chalcopyrite ZnSiAs₂; HSE06+D3; calculated minimum direct band gap 1.70 eV; ρ 4.86 g/cc; decomposition energy (negative if stable) -101 meV per atom [experimental value: smallest direct gap 2.12 eV (300 K, reflectance spectra), density 4.69 g/cm³ (chalcopyrite, pycnometric)]
orthorhombic Gd₂ICl₅ (space group Amm2, No. 38); HSE06 hybrid DFT; calculated minimum direct band gap 3.43 eV